formula  symmetry  functional  remark  ΔH_f [eV atom⁻¹]
AuCdGaTe3 (gold cadmium gallium telluride)  Cm, monoclinic  LDA  doubtful: it includes the strain energy of another functional's geometry  -0.21
CdZn2S2Se  C222, orthorhombic  PET-OMat-S+D3(BJ) (machine-learned potential)  -  -0.63
AlTaO4  F-43m  r²SCAN  -  -3.07
Ti2TaSi6 (titanium tantalum silicide)  C222, orthorhombic  rSCAN  doubtful: it includes the strain energy of another functional's geometry  -0.51